According to DFT-HSE06, AlCd2NaSe4 (#82) (2 GPa) has a calculated smallest valence-to-conduction band gap at the same k-point of 2.534 eV.